monoclinic AlYO3 (P2_1/m, #11)
functional: DFT-PBEsol
remark: without LO-TO splitting
ω_max(Γ): 771 cm^-1

rhombohedral La2SH4 (R-3m, #166), constrained to the Ac2SH4 lattice
functional: DFT (r2SCAN)
remark: without LO-TO splitting
ω_max(Γ): 933 cm^-1

Ba4Nb2O9 (P63/m)
functional: DFT (r2SCAN)
calculated band-gap energy: 4.1 eV

Sr2AuP (Fm-3m)
functional: PET-OMAD-S (machine-learned potential)
atomic volume: 25 A^3/atom

PtPdAgMg (Pmmm)
functional: SCAN
E_f: -0.5 eV/atom

trigonal Si5C (P3m1, #156), ε_biax = +1.6% in the (0001) plane, all other strains zero
functional: MACE-MPA-0 (machine-learned potential)
total energy per atom referenced to zero strain: 4.740 meV per atom
average in-plane normal stress (+ tensile, − compressive): 2.701 GPa

rhombohedral Sn2Mg (R-3m, #166)
functional: PET-OMAD-S (machine-learned potential)
atomic volume: 27 A^3/atom

cubic RuNbK2O6 (Fm-3m, #225)
functional: DFT (r2SCAN)
E_f: -2.1 eV/atom

hexagonal AsSeCl (P6_3mc, #186)
functional: DFT (LDA)
B0: 35 GPa

monoclinic BiLaBa2O6 (C2/m, #12)
functional: DFT (r2SCAN)
low-frequency dielectric constant: 24

tetragonal ZnZr5 (P4/mmm, #123)
functional: hybrid DFT (HSE06)
atomic volume: 22 A^3/atom

Ag4Cu (I4/mmm)
functional: HSE12
atomic volume: 17 A^3/atom

monoclinic CdZn5S4Te2 (Cm, #8)
functional: DFT-PBEsol
shear sound speed (polycrystalline): 2.317 km s⁻¹
θD from the mean sound velocity: 272.9 K

orthorhombic PdPtNi2V2 (Pmm2, #25), ε_biax = -0.5% in the (100) plane
functional: r²SCAN+SOC
density of states N(E) averaged over approximately EF ± 0.2 eV: 0.806 states/eV per atom
total energy per atom referenced to zero strain: 0.837 meV per atom
average in-plane normal stress (+ tensile, − compressive): -1.997 GPa

monoclinic Al4Ga2N3P3 (Cm, #8)
functional: PET-MAD-S 1.6 (machine-learned potential)
Voigt–Reuss–Hill shear modulus: 70.68 GPa
Young's modulus (Voigt–Reuss–Hill average): 178.4 GPa
Poisson's ratio νH in the Hill approximation: 0.262
Vickers hardness HV from an empirical formula: 10.67 GPa
isotropic aggregate VP: 7.889 km s⁻¹
shear sound speed (polycrystalline): 4.482 km s⁻¹

LiTiTe2 (P-3m1), on the lattice of LiScTe2
functional: r²SCAN+SOC
density of states N(E) averaged over approximately EF ± 0.2 eV: 0.436 states/eV per atom
maximum spin magnetic moment on a single atom: 0.949 Bohr magnetons
magnitude of the largest atomic orbital magnetic moment: 0.018 Bohr magnetons